At the r²SCAN+SOC level, tin incorporated on the niobium sublattice in a sheet of PdNb2Te6 (on 1 of 6 sublattice sites) shows a mean density of states in a window of roughly ±0.4 eV centred on E_F of 0.351 states/eV per atom. According to r²SCAN+rVV10, tungsten incorporated on the molybdenum sublattice in VMo2CrN4 (P-6m2) (on 1 of 8 sublattice sites) has a mean density of states in a window of roughly ±0.4 eV centred on E_F of 0.464 states/eV per atom. According to LDA, a neutral vacant nickel site (site 5 of 6) in Pt2Ni6Ge3Si5 (Pm) (32-atom supercell) has a mean density of states in a window of roughly ±0.4 eV centred on E_F of 0.320 states/eV per atom. According to HSE12, C substituting for N (next to 6 Mo) in TiMo3N4 (P63/mmc) (12.5% C) has a mean density of states in a window of roughly ±0.4 eV centred on E_F of 0.323 states/eV per atom. According to PBEsol, a neutral iridium-on-gallium antisite (13-fold site) in SrIrRh2Ga4 (R-3m) (32-atom supercell) has a mean density of states in a window of roughly ±0.4 eV centred on E_F of 0.526 states/eV per atom. According to PBEsol, Ru2Co2Cu4Al7Cd (Imm2) (middle one of the dopant pairs) has a mean density of states in a window of roughly ±0.4 eV centred on E_F of 0.344 states/eV per atom. According to TASK, Pb substituting for Ca in CaCu3S3 (R-3) (1 in 4) has a mean density of states in a window of roughly ±0.4 eV centred on E_F of 0.601 states/eV per atom. According to PBEsol, antimony incorporated on the niobium sublattice in NbMoSeTe3 (P3m1) (on 1 of 4 sublattice sites) has a mean density of states in a window of roughly ±0.4 eV centred on E_F of 0.373 states/eV per atom, a total spin moment per cell of 0.000 μ_B and a highest spin moment of any atom of 0.000 μ_B. According to rev-vdW-DF2, a neutral vacant sulfur site (next to 1 Pt and 2 Sn) in TiSn2PtS8 (P2/m) (24-atom supercell) has a mean density of states in a window of roughly ±0.4 eV centred on E_F of 0.226 states/eV per atom. According to r2SCAN, Sr3PtPd8 (C2/m) has a mean density of states in a window of roughly ±0.4 eV centred on E_F of 0.593 states/eV per atom. According to HSEsol, a neutral vacant gold site in AuCu (Pmma) (32-atom supercell) has a mean density of states in a window of roughly ±0.4 eV centred on E_F of 0.224 states/eV per atom. According to PBEsol, phosphorus incorporated on the sulfur sublattice (3-fold site) in SrMo6S8 (R-3) (on 1 of 16 sublattice sites) has a mean density of states in a window of roughly ±0.4 eV centred on E_F of 0.556 states/eV per atom. According to PBEsol, Ti2V10Cr3Mo (Pmmm) has a mean density of states in a window of roughly ±0.4 eV centred on E_F of 1.432 states/eV per atom, a VRH shear modulus G of 39.40 GPa, a VRH Young's modulus of 111.0 GPa, a maximum zone-centre phonon frequency ω_max of the modelled cell of 300.8 1/cm, a mixing energy relative to TiV5Mo2 and TiV5Cr2 in the I4/mmm structure of 2.040 meV per atom and a Poisson's ratio (Hill) of 0.408. According to PBEsol, zinc incorporated on the tin sublattice in Ti3Sn (Pm-3m) (25% Zn-doped) has a mean density of states in a window of roughly ±0.4 eV centred on E_F of 1.354 states/eV per atom. According to HSE06, rhenium incorporated on the tantalum sublattice (7-fold site) in Ta3B4 (Immm) (on 1 of 15 sublattice sites) has a mean density of states in a window of roughly ±0.4 eV centred on E_F of 0.252 states/eV per atom. At the PBEsol level, a neutral vacant indium site in AuInSb (P3m1) (27-atom supercell) shows a mean density of states in a window of roughly ±0.4 eV centred on E_F of 0.492 states/eV per atom. According to r2SCAN, FePt2Ni (P4/mmm) has a mean density of states in a window of roughly ±0.4 eV centred on E_F of 0.660 states/eV per atom, a near-E_F spin polarization of -58.06 % and a highest spin moment of any atom of 3.440 μ_B. At the LDA level, Cu3Au-type TiPt3 shows a mean density of states in a window of roughly ±0.4 eV centred on E_F of 0.779 states/eV per atom. At the HSE12s level, a neutral Sc interstitial in Sc6Sb2As3Te (C2/m) (36-atom cell) shows a mean density of states in a window of roughly ±0.4 eV centred on E_F of 0.342 states/eV per atom. At the HSE06 level, tellurium incorporated on the selenium sublattice (site 2 of 3) in Y6BiSe5 (C2/m) (on 1 of 15 sublattice sites) shows a mean density of states in a window of roughly ±0.4 eV centred on E_F of 0.377 states/eV per atom. At the r²SCAN+D3(BJ) level, a neutral hafnium-on-scandium antisite in ScHfCu (I4mm) (27-atom supercell) shows a mean density of states in a window of roughly ±0.4 eV centred on E_F of 1.066 states/eV per atom. At the optB88-vdW level, Au6In2BiSb3 (Pm) shows a mean density of states in a window of roughly ±0.4 eV centred on E_F of 0.363 states/eV per atom. According to HSE06, a neutral vacant tungsten site in V6WGe (Pm-3) (32-atom supercell) has a mean density of states in a window of roughly ±0.4 eV centred on E_F of 0.715 states/eV per atom. According to HSE06, a neutral vacant nickel site in YNiSi (I41md) (30-atom supercell) has a mean density of states in a window of roughly ±0.4 eV centred on E_F of 0.503 states/eV per atom.